Simulation summary

Formula; Symmetry; Case; Theory; Remark; Result
tetragonal Ni4CoSc5; P4/mmm, #123; -; HISS; -; "density of states N(E) averaged over approximately EF ± 0.2 eV 0.364 states/eV per atom; spin polarization ratio near the Fermi energy 31.11 %; largest on-site spin moment 1.488 μB"
Hf4C3N; -; (110)-oriented slab, approximately 11 Å thick, {100} in cubic notation; hybrid DFT (HSE06); -; density of states N(E) averaged over approximately EF ± 0.2 eV 0.122 states/eV per atom
(100)-oriented tetragonal CuNiCo surface; P4/nmm, #129; 4.9 Å thick film; DFT (r2SCAN); -; "density of states N(E) averaged over approximately EF ± 0.2 eV 0.787 states/eV per atom; spin polarization ratio near the Fermi energy -57.74 %; largest on-site spin moment 2.009 μB"
(100)-oriented tetragonal Co2RhFe surface; I-4m2, #119; 5.4 Å thick film; hybrid DFT (HSE06); doubtful: the cells may be in different spin or electronic states, so their differences needn't come from the stated change; "density of states N(E) averaged over approximately EF ± 0.2 eV 0.320 states/eV per atom; spin polarization ratio near the Fermi energy -23.88 %; largest on-site spin moment 3.509 μB"
(110)-oriented monoclinic Ir2O2F3 surface; C2/c, #15; 8.7 Å thick film; vdW-DF3-opt2; -; density of states N(E) averaged over approximately EF ± 0.2 eV 0.681 states/eV per atom
(101)-oriented tetragonal Au2SiTe4 surface; I-42m, #121; 5.2 Å thick film; DFT (PBEsol); -; density of states N(E) averaged over approximately EF ± 0.2 eV 0.819 states/eV per atom
AuPd2Sc3Mg3; -; (10-10)-oriented slab, thickness ≈ 12 Å, indices referred to the ordered cell, In substituted for the outermost Mg; optB86b-vdW; -; density of states N(E) averaged over approximately EF ± 0.2 eV 0.825 states/eV per atom
(100)-oriented orthorhombic MoZrGe surface; Pnma, #62; 3.5 Å thick film; DFT (PBEsol); -; density of states N(E) averaged over approximately EF ± 0.2 eV 1.036 states/eV per atom
Ca8PtIn2; C2/m; (001) surface, 20.2 Å film; r²SCAN+SOC; -; density of states N(E) averaged over approximately EF ± 0.2 eV 0.852 states/eV per atom
(100)-oriented tetragonal RuNb7 surface; I4/mmm, #139; 9.1 Å thick film; HSE12s; -; density of states N(E) averaged over approximately EF ± 0.2 eV 0.806 states/eV per atom
Fe3Ir; -; (100) film, about 8 Å thick ({0001} on the underlying hexagonal axes); TASK; -; "density of states N(E) averaged over approximately EF ± 0.2 eV 0.934 states/eV per atom; spin polarization ratio near the Fermi energy -59.98 %; largest on-site spin moment 3.171 μB"
tetragonal Ga4CuPt; P4/mmm, #123; -; HISS+SOC; -; density of states N(E) averaged over approximately EF ± 0.2 eV 0.266 states/eV per atom
(10-11)-oriented rhombohedral Rh6Ta7 surface; R-3m, #166; 8.8 Å thick film; DFT (r2SCAN); -; density of states N(E) averaged over approximately EF ± 0.2 eV 1.065 states/eV per atom
tetragonal Ir4TiSc3; P4/mmm, #123; -; BLYP; -; density of states N(E) averaged over approximately EF ± 0.2 eV 0.472 states/eV per atom
Ag2Cu3Al2; C2/m; (001) surface, 13.8 Å film; DFT (PBEsol); -; density of states N(E) averaged over approximately EF ± 0.2 eV 0.293 states/eV per atom
HfSi2; -; (0001) film, about 11 Å thick, with V for the outermost Hf; hybrid DFT (HSE06); -; "density of states N(E) averaged over approximately EF ± 0.2 eV 0.259 states/eV per atom; spin polarization ratio near the Fermi energy -22.38 %; largest on-site spin moment 1.818 μB"
(001)-oriented tetragonal YC2 surface; I4/mmm, #139; 6.1 Å thick film; MS0; -; density of states N(E) averaged over approximately EF ± 0.2 eV 0.283 states/eV per atom
NbPt8; I4/mmm; (001) surface, 5.9 Å film; DFT (PBEsol); -; density of states N(E) averaged over approximately EF ± 0.2 eV 0.968 states/eV per atom
(110)-oriented tetragonal Zn2ScLa surface; P4/mmm, #123; 4.9 Å thick film; DFT (r2SCAN); -; density of states N(E) averaged over approximately EF ± 0.2 eV 1.181 states/eV per atom
(11-20)-oriented hexagonal GaSc4GeC2 surface; P-6m2, #187; 4.9 Å thick film; r²SCAN+SOC; -; density of states N(E) averaged over approximately EF ± 0.2 eV 0.180 states/eV per atom
(010)-oriented orthorhombic Pd11V surface; Cmmm, #65; 17.4 Å thick film; HSEsol; -; density of states N(E) averaged over approximately EF ± 0.2 eV 0.742 states/eV per atom
(100)-oriented tetragonal In3MgSr surface; I-4m2, #119; 4.7 Å thick film; hybrid DFT (HSE06); doubtful; density of states N(E) averaged over approximately EF ± 0.2 eV 0.298 states/eV per atom
Au2Zn2In; P4/mbm; (100) surface, 3.9 Å film; r²SCAN+SOC; -; density of states N(E) averaged over approximately EF ± 0.2 eV 0.353 states/eV per atom
(11-20)-oriented rhombohedral Ni3Co surface; R-3m, #166; 6.1 Å thick film; DFT (PBEsol); -; "density of states N(E) averaged over approximately EF ± 0.2 eV 1.448 states/eV per atom; spin polarization ratio near the Fermi energy -75.40 %; largest on-site spin moment 1.930 μB"